First-principles data

* cobalt metal [Fm-3m], freestanding 0.73 nm (110) film, 6-layer slab: r²SCAN on rescaled PBEsol geometries (remark: this method missed its lab check on elements' work functions) work function Φ 4.53 eV
* initially bare Al(110), after adsorbing 1.1 O per nm², 0.90 nm² cell: RPBE//r²SCAN+rVV10 (remark: r2SCAN+rVV10 missed its lab check on level shifts) WF 3.96 eV, Δφ vs. the unmodified surface -0.06 eV